amorphous oxide with a metal composition of In:Ga:Zn = 4:1:1, Zn atom (bonded to 4 O; to 5 O without the defect; 2.53 Å from the defect) at an O vacancy (charge 0; the missing O was bonded to 1 In, 1 Ga and 2 Zn; nearest metals Ga at 1.6 Å, In at 1.7 Å, Zn at 2.4 Å, Zn at 2.5 Å and Zn at 3.5 Å)
functional: HSE06 on r2SCAN geometries
remark: such values missed their lab check; a learned potential made the glass; the sign means little, as η is near 1
⁶⁷Zn C_Q: -13.8 MHz

dissociation of adsorbed Al(CH3)Br2 into adsorbed AlBr2 and CH3 on the Al-terminated Al3Ti(110) surface
functional: r2SCAN+rVV10//rev-vdW-DF2
remark: the same calculation in rev-vdW-DF2 missed its lab check; the top lies below the separated reactants or products
transition-state energy relative to the adsorbed reactant: 0.34 eV
transition-state energy referenced to the vapour-phase reactant: -1.62 eV

conversion of the ring species cyclo[CH(SiI2)CHCHCHCH]* to cyclo[CH(SiI)CHCHCHCH]* with release of I* onto Ni/Si-terminated NiSi(111)
functional: harmonic transition-state theory on optB88-vdW//rev-vdW-DF2
remark: the same calculation in rev-vdW-DF2 missed its lab check on barriers
log10(k1/s⁻¹), forward step, T = 200 °C: 13.0
log10(k1/s⁻¹), forward step, T = 300 °C: 13.1
log10(k1/s⁻¹), forward step, T = 400 °C: 13.1
log10 of the site-normalized backward rate constant in s⁻¹ at unit coverages, 300 °C: 10.4

ZnEt2 adsorbed on chlorinated monoclinic HfO2(-111), with 2.3 terminal Cl and 6.9 bridging Cl per nm², molecularly adsorbed at 0.76 per nm²
functional: r2SCAN+rVV10
remark: not checked against measurements
electronic adsorption energy ΔE_ads, exothermic negative: -0.55 eV

bare Cu(111), Si atom (in C2H6Si; bonded to 2 C, and to 3 Cu of the surface) of the adsorbed product of the step SiMe3* → SiMe2* + Me* (earlier: SiMe3(NMe2) dissociates at its bond to NMe2), coverage 1.14 per nm²
functional: r2SCAN+rVV10
remark: the product may have lower forms
bond length d(Si-C): 1.89 Å
shortest Si–Cu_surf bond distance: 2.29 Å
max. Si-Cu bond length (adsorbate-substrate): 2.74 Å
vertical offset Δz from the highest non-H atom of the pre-adsorption surface: 1.9 Å

L12 Rh3Ta (Pm-3m, No. 221)
functional: RPBE
remark: not checked against measurements
squared free-carrier (Drude) plasma energy: 28.8 eV²

gaseous Ru(OAc), name: (acetato)ruthenium
functional: binary-encounter-Bethe (BEB) theory on Hartree-Fock orbitals with an ωB97M-V threshold
remark: not checked against measurements; Hartree-Fock's electronic state may differ from DFT's
total cross section for ionization by electron impact at 50 eV: 12.2 Å²
total cross section for ionization by electron impact at 70 eV: 13.2 Å²
total cross section for ionization by electron impact at 100 eV: 13.2 Å²
total cross section for ionization by electron impact at 200 eV: 11.0 Å²
total cross section for ionization by electron impact at 500 eV: 6.75 Å²
total cross section for ionization by electron impact at 1000 eV: 4.16 Å²

bare W(110), reaction Hf(NMe2)4 → C8H23HfN4* + H* (by C-H scission; Hf(NMe2)4 = tetrakis(dimethylamido)hafnium) at a full inhibitor layer of 3-hexyne (bound by hexyne → C6H9* + ½ H2; 3.4 per nm²), 1.48 nm² cell, gas at 10 Pa
functional: transition-state theory on r2SCAN+rVV10
remark: not checked against measurements; an unconfirmed saddle; with estimated vibrations
Arrhenius activation energy referenced to the adsorbed state at 250 °C: 1.59 eV
log10 of the pre-exponential factor for the reaction from the adsorbed state in s⁻¹ at 250 °C: 8.5
log10(k/s⁻¹) from the adsorbed state at 250 °C: -6.8
log10 γ (γ = reaction probability per collision) at 250 °C: -19.9

an O vacancy near the interface of amorphous ZrO2 on amorphous Al2O3, 1.8 Å into the amorphous ZrO2 from interface 1, at a site bonded to 4 Zr, Fermi level at the VBM of amorphous ZrO2, against O2 molecules
functional: HISS
remark: one site in one model; not checked against measurements
defect formation energy E_f for q = +1: 0.77 eV
defect formation energy E_f for q = 0: 6.05 eV

Cl-terminated Si(100)-(2×1) (one Cl per dimer atom), etch step (*O)(*Si)(*SiCl)SiCl + Cl2(g) → (*O)(*Si)SiCl2 + *SiCl2 (Cl2 breaking the Si-Si dimer bond; O inserted in one of its back bonds), supercell cross-section 1.18 nm²
functional: r2SCAN+rVV10
change in the slab's outward dipole per simulation cell on going from the unreacted surface to the saddle point: -0.11 e Å

N_O in amorphous In-Ga-Zn-O (In:Ga:Zn = 2:1:1), at an O position whose bonds measured 1.99 and 2.02 Å to Zn and 2.15 and 2.17 Å to In before the defect was created
functional: HSE06 (relaxed in HSE06)
remark: a learned potential made the glass; not checked against measurements, and a related check on crystals missed; the RPA puts such levels lower in energy; one site in one model
(+1/-1) transition level below the conduction band: 1.23 eV

gas-phase protolysis Pt(acac)2 + CH3OH → Pt(CH3O)(acac) + Hacac, Hacac: acetylacetone (enol), acac: acetylacetonate
functional: collision-limit rate theory on ωB97M-V//ωB97X-D3(BJ)
remark: this method missed its lab check on rates; no saddle was found, and the real rate may be far lower
log10 of an upper limit on the reaction probability per collision at 100 °C in the high-pressure limit: -25.1
log10 of an upper limit on the reaction probability per collision at 200 °C in the high-pressure limit: -19.2
log10 of an upper limit on the reaction probability per collision at 300 °C in the high-pressure limit: -15.3
log10 of an upper limit on the reaction probability per collision at 400 °C in the high-pressure limit: -12.7